First-principles data

At the r2SCAN level, monoclinic (P21/c) ZrO2 with Si on 12.5% of the cation sites, with the dopants clustered on neighbouring sites (stress-free, Zr28Si4O64 cell) (remark: the monoclinic phase is strongly distorted) shows a mean static permittivity (at fixed strain) of 19.7, a lowest principal static permittivity (at fixed strain) of 16.8, a middle principal static permittivity (at fixed strain) of 18.9 and a highest principal static permittivity (at fixed strain) of 23.4.
According to LDA, Ti-substituted Pca2₁ Hf0.5Zr0.5O2, 6.25% of cation sites ((001) layer biaxially strained by -2%, one Hf15Zr15Ti2O64 quasirandom cell, no configurational averaging) (remark: not checked against measurements) has a mean static permittivity (at fixed strain) of 22.8, a static permittivity normal to the film (at fixed strain) of 23.5, a mean optical permittivity of 5.49, a static permittivity along the long axis a (at fixed strain) of 20.1, a static permittivity along b (at fixed strain) of 24.6 and a static permittivity along the polar axis c (at fixed strain) of 23.5.
According to r2SCAN+rVV10 with PBEsol's Born charges and ε∞, B1 MgO with 2 substitutional Ca on the Mg sublattice per 16-formula-unit supercell (one quasi-random cell, stress-free, space group Fmmm, pseudocubic axes a ≤ b ≤ c, single domain at 0 K and fixed strain) (remark: this method missed its lab check; r2SCAN+rVV10 misses the rise in permittivity seen in real (Be,Mg)O films) has a mean static permittivity of 11.5, a static permittivity along a of 11.4, a static permittivity along b of 11.4 and a static permittivity along c of 11.6.
According to r2SCAN, Y-doped polar orthorhombic HfO2 (Pca2₁) with Y on 6.25% of cation sites and charge-compensating vacancies on 1.56% of O sites ((001) layer biaxially strained by -3%, one Hf30Y2O63 quasirandom cell, no configurational averaging) (remark: not checked against measurements) has a mean static permittivity (at fixed strain) of 19.8, a static permittivity normal to the film (at fixed strain) of 21.9, a mean optical permittivity of 4.67, a static permittivity along the long axis a (at fixed strain) of 17.3, a static permittivity along b (at fixed strain) of 20.2 and a static permittivity along the polar axis c (at fixed strain) of 21.9.
At the LDA level, O-deficient, La-doped monoclinic HfO2 (P21/c), 12.5% of cation sites holding La and 3.12% of O sites empty for charge neutrality (epitaxially strained to the (111) plane of the polar phase at +2% biaxial strain, in its own lowest-energy orientation, single Hf28La4O62 SQS) (remark: not checked against measurements) shows a mean static permittivity (at fixed strain) of 19.7, a static permittivity normal to the film (at fixed strain, with its long axis at about 55° to the film's normal, its twofold axis at about 55° to the film's normal and the normal within its obtuse angle) of 19.9, a mean optical permittivity of 5.05, a lowest principal static permittivity (at fixed strain) of 17.6, a middle principal static permittivity (at fixed strain) of 20.0 and a highest principal static permittivity (at fixed strain) of 21.5.
According to LDA, monoclinic (P21/c) Hf0.5Zr0.5O2 with Mg on 3.12% of the cation sites and W on 3.12% of the cation sites (stress-free, one quasi-random Hf15Zr15MgWO64 cell) has a mean static permittivity (at fixed strain) of 19.0, a lowest principal static permittivity (at fixed strain) of 15.5, a middle principal static permittivity (at fixed strain) of 19.7 and a highest principal static permittivity (at fixed strain) of 21.7.
At the r2SCAN+rVV10 level, La/Ta co-doped tetragonal HfO2 (P42/nmc) with 6.25% La and 6.25% Ta on the cation sites (fully relaxed Hf28La2Ta2O64 supercell, one special quasi-random structure) (remark: this method missed its lab check; the tetragonal cell is distorted, and is tetragonal only on average) shows a mean static permittivity (at fixed strain) of 34.8, a lowest principal static permittivity (at fixed strain) of 20.5, a middle principal static permittivity (at fixed strain) of 39.2 and a highest principal static permittivity (at fixed strain) of 44.7.
At the HSE06 level, ZrO2 in the polar orthorhombic Pca2₁ phase with Al on 12.5% of the cation sublattice, layered by filling adjacent cation planes ⊥ b in turn, and charge-compensating vacancies on 3.12% of O sites (Zr28Al4O62 supercell, cell shape and volume relaxed to zero stress) (remark: the polar phase is strongly distorted; linear only in small fields) shows a mean static permittivity (at fixed strain) of 28.7, a static permittivity along the long axis a (at fixed strain) of 20.4, a static permittivity along b (at fixed strain) of 27.1 and a static permittivity along the polar axis c (at fixed strain) of 38.7.
At the r2SCAN+rVV10 level, polar orthorhombic (Pca21) Hf0.5Zr0.5O2 with Pb on 9.38% of the cation sites and compensating vacancies on 4.69% of the O sites (stress-free, one quasi-random Zr15Hf14Pb3O61 cell) shows a mean static permittivity (at fixed strain) of 25.3, a static permittivity along the long axis a (at fixed strain) of 22.3, a static permittivity along b (at fixed strain) of 24.4 and a static permittivity along the polar axis c (at fixed strain) of 29.1.
At the PBEsol level, Ti-doped tetragonal ZrO2 (P42/nmc) with 37.5% of the cation sites substituted (fully relaxed Zr20Ti12O64 supercell, one special quasi-random structure) (remark: the same calculation in r2SCAN+rVV10 missed its lab check; the tetragonal cell is distorted, and is tetragonal only on average) shows a mean static permittivity (at fixed strain) of 46.5, a lowest principal static permittivity (at fixed strain) of 23.2, a middle principal static permittivity (at fixed strain) of 51.6 and a highest principal static permittivity (at fixed strain) of 64.8.
According to r2SCAN, O-deficient, Be-doped monoclinic Hf0.5Zr0.5O2 (P21/c), 3.12% of cation sites holding Be and 1.56% of O sites empty for charge neutrality (epitaxially strained to the (001) plane of the polar phase at +2% biaxial strain, in its own lowest-energy orientation, single Zr16Hf15BeO63 SQS) (remark: not checked against measurements) has a mean static permittivity (at fixed strain) of 18.5, a static permittivity normal to the film (at fixed strain, with its long axis in the film's plane and its twofold axis in the film's plane) of 20.7, a mean optical permittivity of 4.62, a lowest principal static permittivity (at fixed strain) of 15.6, a middle principal static permittivity (at fixed strain) of 19.1 and a highest principal static permittivity (at fixed strain) of 20.7.
According to LDA, germanium-doped Hf0.5Zr0.5O2, monoclinic P21/c polymorph, 6.25% cation-site doping (epitaxially strained to the (001) plane of the polar phase at +3% biaxial strain, in its own lowest-energy orientation, single Hf15Zr15Ge2O64 SQS) (remark: not checked against measurements) has a mean static permittivity (at fixed strain) of 19.0, a static permittivity normal to the film (at fixed strain, with its long axis in the film's plane and its twofold axis in the film's plane) of 20.9, a mean optical permittivity of 5.10, a lowest principal static permittivity (at fixed strain) of 16.5, a middle principal static permittivity (at fixed strain) of 19.7 and a highest principal static permittivity (at fixed strain) of 20.9.